Calculated properties

compound, space group, functional, ρ [g cm⁻³], N(E_F) [per eV per atom]
NbPdSn, F-43m, PBEsol, 8.88, 1.66